Calculated properties

YPdGa2 [Cmcm, No. 63], (010)-oriented surface, 10.0 Å film
functional: PET-MAD-S 1.6 (machine-learned potential)
surface energy: 1.24 J m⁻²

V2Mo13 [P-1, No. 2], (001)-oriented surface, 12.7 Å film
functional: PET-OMAD-S (machine-learned potential)
surface energy: 3.37 J m⁻²

BVO [C2, No. 5], (100)-oriented surface, 12.6 Å film
functional: AM05
remark: doubtful: it includes the strain energy of another functional's geometry
surface energy: 0.46 J m⁻²

BaCu2Si [Pmmn, No. 59], (100)-oriented surface, 8.3 Å film
functional: PET-OMat-S (machine-learned potential)
surface energy: 0.73 J m⁻²